With DFT-HSE06, we obtain for MgCd3SeTe3 [P3m1] (-0.75% uniaxial strain along [11-20]) a calculated band gap of 1.38 eV.
With DFT-HSE06, we obtain for cubic Ba₂AuAs [Fm3̄m] a calculated band gap of 0.92 eV.
With DFT-HSE06, we obtain for monoclinic CsK₂InCl₄ [P2/m] (lattice fixed to that of RbK₂InCl₄) a calculated band gap of 4.28 eV.
Calculations on Pb3CdS4 [Pmmm] with DFT-HSE06 yield a calculated band gap of 0.62 eV.
Calculations on trigonal ordered Mg₀.₇₅Cd₀.₂₅O [P3m1] with HSEsol yield a calculated band gap of 2.51 eV.
Calculations on MgGa2O4 [Cmcm] with DFT-HSE06 yield a calculated band gap of 4.68 eV.
With r²SCAN+D3(BJ)-ATM, we obtain for monoclinic K₂YBiS₄ [P2/m] a calculated band gap of 2.49 eV.
With HISS, we obtain for monoclinic ordered CdSe₀.₇₅Te₀.₂₅ [Cm] a calculated band gap of 1.63 eV.